Computed values

Compound  Space group  Functional  K0 [GPa]
AlCu  P4/mmm  GGA-PBE  109